Computed values

With PET-OMat-S (machine-learned potential), we obtain for InGa [Pm-3m] an atomic volume of 23.6 Å^3/atom. With DFT (PBE), we obtain for VTaC2 [P4/mmm] a formation energy per atom of -0.53 eV atom⁻¹. With PW91, we obtain for potassium zinc fluoride fluoroperovskite (-0.8% uniaxial strain along [001]) a calculated bandgap of 3.73 eV. With DFT (PBEsol), we obtain for CsP4F13 [I-4, #82] (on the lattice of CsAs4F13) (remark: without LO-TO splitting) a maximum zone-center phonon frequency (no LO-TO splitting) of 817 1/cm. With PW91, we obtain for SrAl2HfO6 [Imm2, #44] (on the lattice of BaAl2HfO6) an electron effective mass m* of 1.26 m_0. Calculations on Gd2PrRu [Pnma, #62] with PBE+U yield a formation energy per atom of -0.20 eV atom⁻¹. With DFT (PBEsol), we obtain for Ba2ZrSnO6 [P4/mmm, #123] (+0.5% biaxial strain in the (001) plane) a unit-cell edge length a of 4.195 Å, a lattice constant c of 8.255 Å, a density of 6.635 g/cm3, an average distance from each atom to its closest neighbor of 2.246 Å, a shortest Sn–X distance (X in the first shell) of 2.046 Å and a longest Sn–neighbour distance in the first coordination sphere of 2.098 Å. Calculations on Sc2InAl2N5 [Immm, #71] with DFT (PBEsol) yield a formation energy per atom of -1.20 eV atom⁻¹. Calculations on lead metatantalate (PbTa2O6) [Pnma, #62] (+1.6% uniaxial strain along [001]) with DFT (PBEsol) yield a calculated direct band gap of 2.643 eV. Calculations on La2MoO6 [P-31m, #162] with DFT (PBEsol) (remark: without LO-TO splitting) yield a maximum zone-center phonon frequency (no LO-TO splitting) of 763 1/cm. Calculations on diruthenium phosphide (Ru2P) [Pnma, #62] (+1% biaxial strain in the (001) plane) with DFT (PBEsol) yield a longest Ru–neighbour distance in the first coordination sphere of 2.526 Å and a perpendicular strain ε⊥ along the (001) normal of -1.153 %. With DFT (PBE), we obtain for Ba2RuMnBi4 [I-4m2] (+1% biaxial strain in the (001) plane) (remark: doubtful) a perpendicular strain ε⊥ along the (001) normal of -1.146 %. Calculations on β-germanium nitride [P6_3/m, #176] (+2.4% uniaxial strain along [0001]) with PET-OMat-S+D3(BJ) (machine-learned potential) yield an atomic volume of 12.7 Å^3/atom. With DFT (PBE), we obtain for CdHgIn2Al2O8 [Pm, #6] (-0.8% biaxial strain in the (001) plane) (remark: doubtful) a directionally averaged hole effective mass (harmonic mean) of 2.609 m_0. Calculations on RuNiSi2 [P2_1, #4] (+1.6% biaxial strain in the (100) plane, other dimensions held) with DFT-LDA yield a lowest optical phonon frequency at Γ (imaginary shown as negative) of 128.1 1/cm. With DFT (PBE), we obtain for cubic SrNbO3 (-1% uniaxial strain along [001]) a calculated bandgap of 0.00 eV. With SevenNet-0 (machine-learned potential), we obtain for CuSbTe2 [R-3m] an atomic volume of 26.0 Å^3/atom. With DFT (PBE), we obtain for Mg2CdZn5O8 [R3m] (+1.5% biaxial strain in the (0001) plane) a perpendicular strain ε⊥ along the (0001) normal of -1.090 %. Experiment gives HfO2 (phase not stated) a static permittivity of 21 (approximate value). Calculations on hafnium oxide (HfO2) [P4_2/nmc, #137] with DFT (PBEsol) (remark: doubtful) yield an εs of 61.4. With DFT (PBE), we obtain for InY2AlN4 [P-4m2, #115] a unit-cell edge length a of 3.736 Å, a lattice constant c of 8.721 Å, a density of 5.123 g/cm3, an average distance from each atom to its closest neighbor of 2.136 Å, a shortest Al–X distance (X in the first shell) of 1.964 Å and a longest Al–neighbour distance in the first coordination sphere of 1.964 Å. With DFT (PBEsol), we obtain for Ti2Nb3CN4 [Immm, #71] (-1.2% biaxial strain in the (010) plane) a D(E) averaged from about 0.2 eV below to about 0.2 eV above EF of 0.418 states/eV per atom and a mean in-plane stress σ∥ (positive = tensile) of -10.00 GPa. Calculations on CrTiCN [R3m] (-1% biaxial strain in the (0001) plane) with DFT (PBEsol) (remark: not the ground state) yield a perpendicular strain ε⊥ along the (0001) normal of 0.607 %. Calculations on Fe2CoNi [P4/mmm] with r2SCAN meta-GGA yield a calculated bandgap of 0.00 eV. Calculations on Hf3SnO8 [I-42m, #121] with DFT (PBE) yield a formation energy per atom of -2.93 eV atom⁻¹.